Calculated properties

Sc2PoS2 (Immm) | r²SCAN+rVV10 | distance to the next valence band: 0.65 eV
CsScSnF6 (P3, no. 143) | DFT (r2SCAN) | distance to the next valence band: 1.94 eV
Mg2VO3(PO4) (Cm, no. 8) | DFT (r2SCAN) | distance to the next valence band: 0.00 eV
AgTaTeO6 (P-31c) | DFT (r2SCAN) | distance to the next valence band: 0.03 eV
AgTiF5 (Immm, no. 71) | DFT (r2SCAN) | distance to the next valence band: 0.10 eV
LiCaSb (Pnma) | DFT (r2SCAN) | distance to the next valence band: 0.11 eV
GeSiON2 (P21) | DFT (r2SCAN) | distance to the next valence band: 0.11 eV
MgHg2Cd2Se5 (I-4m2, no. 119) | r²SCAN+rVV10 | distance to the next valence band: 0.00 eV
Nb3SeI4Cl3 (P3m1, no. 156) | r²SCAN+rVV10 | distance to the next valence band: 0.00 eV
C4H8Cl2O (C2/c) | r²SCAN+rVV10 | distance to the next valence band: 0.00 eV
Y2SiBr2 (P-3m1, no. 164) | r²SCAN+rVV10 | distance to the next valence band: 0.00 eV
Mg6SiO8 (Fm-3m, no. 225) | DFT (r2SCAN) | distance to the next valence band: 0.00 eV